First-principles data

Within r²SCAN on r²SCAN+rVV10 geometries, a surface Mo atom (bonded to 2 O and 9 Mo, and to N of the adsorbate; 1.1 Å below the adsorbate-free surface's top heavy atom) beside adsorbed atomic N on Mo(110), with half a layer of O in threefold hollows (2×1) (coverage 0.89 per nm²) is found to have a Bader charge of Mo (ground state) of 0.92 e and a Bader charge of Mo (with the core hole, counting its charge) of 0.46 e.